DFT results

formula & theory & remark & Ru-F bond length in the transition state (breaking bond) [Å] & TS imaginary mode frequency with a frozen slab (absolute value) [cm⁻¹] & transition-state net Bader charge of the adsorbate [e] & ZPE correction to E$_{a}$,fwd [eV] \\
\hline
reaction RuF* → Ru* + F* on Ru/Si-terminated CsCl-type RuSi(110) & rev-vdW-DF2 & - & 2.03 & 118 & -0.95 & -0.01 \\
the reaction RuF5* → RuF4* + F* on Al-terminated RuAl(100) & rev-vdW-DF2 & it probably has a faster way to split & 2.79 & 184 & -3.33 & -0.04 \\
elementary step RuOF* + * → RuO* + F* on Ru(0001) & rev-vdW-DF2 & - & 3.05 & 125 & -0.96 & -0.02 \\